Calculated properties

| crystal | symmetry | functional | remark | maximum local magnetic moment [Bohr magnetons] | net magnetization [T] | absolute spin polarisation at the Fermi level [%] |
|---|---|---|---|---|---|---|
| Ba3Cd2In3 | Cmcm | r2SCAN+rVV10 | the magnetic order is undecided | 0.06 | 0.02 | 3 |